DFT results

r²SCAN predicts that lanthanum chromate(V) (space group I4₁/a) has a DOS near EF (about ±0.4 eV) of 0.289 states/eV per atom, a DOS spin polarization near EF of 99.98 % and a maximum site-projected spin moment of 0.979 μB.
r²SCAN+D3(BJ) gives Mo₂NbSnS₈ (space group Amm2) (under uniaxial strain of -2.4% in the [001] direction) a DOS near EF (about ±0.4 eV) of 0.361 states/eV per atom, an E(ε) − E(0) of 3.971 meV per atom and a longitudinal stress in uniaxial tension (+) or compression (−) of -2.809 GPa.
rev-vdW-DF2 gives Ba5Ga6 (space group P-6m2) a DOS near EF (about ±0.4 eV) of 0.602 states/eV per atom.
GGA-PBEsol gives V₂FePt₉ (space group P4/mmm) a DOS near EF (about ±0.4 eV) of 1.150 states/eV per atom, a DOS spin polarization near EF of 11.07 %, a Hill-averaged shear modulus GH of 115.4 GPa, an isotropic Young's modulus in the Voigt–Reuss–Hill (VRH) scheme of 302.8 GPa, an elastic stiffness constant C11 of 383.7 GPa and an elastic stiffness constant C12 of 214.4 GPa.
Experimentally, unstrained MnN (θ, tetragonally distorted rocksalt, I4/mmm) has an ordered moment of 3.3 μB (for Mn, 298 K, neutron powder diffraction). r²SCAN gives manganese mononitride (space group I4/mmm) (biaxially strained by +2% in the (100) plane, cell otherwise fixed) a DOS near EF (about ±0.4 eV) of 0.301 states/eV per atom, a maximum site-projected spin moment of 3.546 μB, an E(ε) − E(0) of 11.58 meV per atom and a ⟨σ∥⟩ (tension positive) of 9.582 GPa.
OFR2 predicts that In₅GaAs₂Sb₄ (space group Pm) (under uniaxial strain of -0.5% in the [010] direction) (remark: doubtful) has a DOS near EF (about ±0.4 eV) of 0.478 states/eV per atom.
LDA gives Zr₅Al₃ (space group I4/mcm) a DOS near EF (about ±0.4 eV) of 1.131 states/eV per atom.
HSE gives TaAl₂ (space group Pnma) a DOS near EF (about ±0.4 eV) of 0.307 states/eV per atom and a relative energy vs. the P6422 polymorph of -245.7 meV per atom.
GGA-PBEsol predicts that In₃BiO₇ (space group Cmcm) has a DOS near EF (about ±0.4 eV) of 0.221 states/eV per atom.
LAK predicts that PdNi (space group Cmcm) (without spin polarization) has a DOS near EF (about ±0.4 eV) of 2.095 states/eV per atom.
rev-vdW-DF2 predicts that Pb₅SnS₅Te (space group P3m1) (-1% (0001) biaxial strain) has a DOS near EF (about ±0.4 eV) of 0.071 states/eV per atom, an E(ε) − E(0) of 1.290 meV per atom and a ⟨σ∥⟩ (tension positive) of -0.671 GPa.
N12 gives Mg₅Ir₆Al (space group Immm) a DOS near EF (about ±0.4 eV) of 0.712 states/eV per atom.